First-principles data

formula & symmetry & system & theory & remark & result \\
\hline
CaPbTi2O6 & I-42m & - & DFT-PBE & doubtful & orientationally averaged effective hole mass (harmonic average) 0.960 mₑ \\
ordered GeS0.5Te0.5 & Cm & - & DFT-PBEsol & doubtful & orientationally averaged effective hole mass (harmonic average) 0.080 mₑ \\
bromine trifluoride & Cmc2_1 & +1% uniaxial strain along [001] & DFT (r2SCAN) & - & orientationally averaged effective hole mass (harmonic average) 1.825 mₑ \\
BaSrZr2O6 & Fm-3m & - & DFT-PBEsol & doubtful & orientationally averaged effective hole mass (harmonic average) 1.223 mₑ \\
CdHg4ZnS6 & Cm & - & DFT (r2SCAN) & - & orientationally averaged effective hole mass (harmonic average) 0.159 mₑ \\
SrGeCO & P3m1 & - & DFT-PBEsol & - & orientationally averaged effective hole mass (harmonic average) 1.741 mₑ \\
CaH12O6Br2 & P321 & - & LAK & - & orientationally averaged effective hole mass (harmonic average) 1.379 mₑ \\
Sr2ZrTiO6 & Pmm2 & at 8 GPa & DFT (r2SCAN) & doubtful & orientationally averaged effective hole mass (harmonic average) 1.297 mₑ \\
pyrite-type zinc diselenide & - & -3% uniaxial strain along [110], other dimensions held & DFT-PBEsol & - & orientationally averaged effective hole mass (harmonic average) 0.331 mₑ; strain-induced change in total energy 7.412 meV atom⁻¹; uniaxial stress σ (positive in tension) -3.887 GPa \\
KInP2S7 & C2 & -0.75% biaxial strain in the (001) plane & DFT (LDA) & - & orientationally averaged effective hole mass (harmonic average) 1.035 mₑ \\
ordered InSe0.75S0.25 & P3m1 & - & PBE+D3(BJ) & - & orientationally averaged effective hole mass (harmonic average) 0.142 mₑ; G_VRH 15.27 GPa; Young's modulus (Voigt–Reuss–Hill average) 38.65 GPa; elastic constant C11 65.20 GPa; elastic constant C12 22.78 GPa \\
Ti2N2O & Imm2 & on the lattice of Ge2N2O & DFT (r2SCAN) & - & orientationally averaged effective hole mass (harmonic average) 2.078 mₑ \\
CsAuCuBr3 & Ama2 & - & DFT-PBE & doubtful & orientationally averaged effective hole mass (harmonic average) 6.545 mₑ \\
lithium bismuthide & P6_3/mmc & -2.4% uniaxial strain along [0001] & PBE+D3 & - & orientationally averaged effective hole mass (harmonic average) 0.259 mₑ \\
La3Si2N3O4 & Immm & +2.25% biaxial strain in the (001) plane & vdW-DF-cx & - & orientationally averaged effective hole mass (harmonic average) 1.906 mₑ; strain-induced change in total energy 9.451 meV atom⁻¹; average in-plane normal stress (+ tensile, − compressive) 5.278 GPa \\
perovskite potassium zinc fluoride & Pm-3m & - & DFT-PBE & doubtful & orientationally averaged effective hole mass (harmonic average) 1.276 mₑ \\